{"formula": "organosilicate glass (SiCOH) with one methyl group to three Si (modelled as Si30C10O55H30)", "case": "reaction Si-O + HBr → Si-Br + H-O of one molecule with one Si-O bond, at one 1.62 Å bond picked for a low transition state, with the attacked Si bonded to 4 O, and the leaving O to 2 Si at an angle of 122° to the bond", "xc": "r2SCAN on r2SCAN+rVV10 geometries", "remark": "not checked against measurements; the glass is a bond-switching model", "energy of the molecule beside the bond before it reacts (relative to the free gas and the empty glass) [eV]": -0.22}
{"formula": "amorphous SiOCN containing 11 atomic percent hydrogen (modeled as Si40O40N18C10H14)", "case": "reaction Si-C + HBr → Si-Br + H-C of one molecule with one Si-C bond, at one 2.03 Å bond picked for a low transition state, with the attacked Si bonded to 1 O, 1 N and 2 C, and the leaving C to 4 Si at angles of 99°, 115° and 116° to the bond", "xc": "r2SCAN on r2SCAN+rVV10 geometries", "remark": "not checked against measurements; the glass is a bond-switching model", "energy of the molecule beside the bond before it reacts (relative to the free gas and the empty glass) [eV]": -0.23}
{"formula": "hydrogenated amorphous silicon, with 10% H (modelled as H12Si108)", "case": "reaction Si-H + HBr → Si-Br + H2 of one molecule with one Si-H bond, at one 1.5 Å bond picked as typical, with the attacked Si bonded to H at 1.50, Si at 2.38, Si at 2.39 and Si at 2.41 Å, and the leaving H to 1 Si", "xc": "r2SCAN on r2SCAN+rVV10 geometries", "remark": "not checked against measurements; a learned potential made the glass; some cells of the glass have a lower form", "energy of the molecule beside the bond before it reacts (relative to the free gas and the empty glass) [eV]": 1.47}
{"formula": "glassy GeSe", "case": "reaction Ge-Ge + NH3 → Ge-NH2 + H-Ge of one molecule with one Ge-Ge bond, at one 2.64 Å bond picked as typical, with the attacked Ge bonded to 2 Se and 1 Ge, and the leaving Ge to 2 Se and 2 Ge at angles of 109°, 111° and 131° to the bond", "xc": "r2SCAN on r2SCAN+rVV10 geometries", "remark": "not checked against measurements; a learned potential made the glass; includes a lasting rearrangement of the glass", "energy of the molecule beside the bond before it reacts (relative to the free gas and the empty glass) [eV]": 0.61}